Calculated properties

LiSrCuSiS4 (space group No. 7), (101) face
functional: r2SCAN
surface energy γ: 0.49 J m⁻²

Ta (tantalum) (space group No. 191)
functional: r2SCAN
enthalpy of formation: 0.11 eV/atom

Nb5V4O12 (space group Pm)
functional: r2SCAN+U
G: 117 GPa
Young's modulus (Y): 286 GPa

LiNi3 (space group No. 221)
functional: r2SCAN
enthalpy of formation: 0.07 eV/atom